compound & space group & functional & result \\
\hline
Ba$_{2}$Mg$_{4}$Ge$_{3}$Si & P$\bar{4}$m2, #115 & DFT-r2SCAN & Mg–Ge nearest-neighbor distance 2.69 Å; Mg–Si nearest-neighbor distance 2.75 Å; Ba–Mg nearest-neighbor distance 3.54 Å \\
NdRuGe & P4/nmm, #129 & DFT-r2SCAN & Ru–Ge nearest-neighbor distance 2.52 Å; Nd–Ru nearest-neighbor distance 3.03 Å \\